Simulation summary

V8O in #136 by r2SCAN+rVV10 => net magnetic moment μ 0.00 μ_B/atom
Ti2Ta5 in #12 by r²SCAN => net magnetic moment μ 0.00 μ_B/atom
Sr2Pd4Sn3 in #189 by r²SCAN => net magnetic moment μ 0.00 μ_B/atom
Fe6CoAl in #166 by r²SCAN => net magnetic moment μ 2.13 μ_B/atom
AgHg2AlSe4 in #121 by r2SCAN+rVV10 => net magnetic moment μ 0.00 μ_B/atom
Ni3RhGa4 in #146 by PBEsol => net magnetic moment μ 0.00 μ_B/atom
Bi8S3 in #166 by rev-vdW-DF2 => net magnetic moment μ 0.00 μ_B/atom
TiSn9O20 in C2/m by HSE06 => net magnetic moment μ 0.00 μ_B/atom
RhIrB in #62 by r²SCAN => net magnetic moment μ 0.00 μ_B/atom
DyAl2Si2 in P-3m1 by r²SCAN (remark: 4f moments left out) => net magnetic moment μ 0.00 μ_B/atom
GeAsSe in Pnna by HSE06+D3 => net magnetic moment μ 0.00 μ_B/atom
CaGa2P2 in #194 by r²SCAN => net magnetic moment μ 0.00 μ_B/atom
Ag3SnTe3 in #148 by HSEsol => net magnetic moment μ 0.00 μ_B/atom
TiVPbC in #164 by PBEsol => net magnetic moment μ 0.00 μ_B/atom
YCuTe2 in #156 by r²SCAN => net magnetic moment μ 0.00 μ_B/atom
MgPt3O6 in #65 by HSE06 => net magnetic moment μ 0.00 μ_B/atom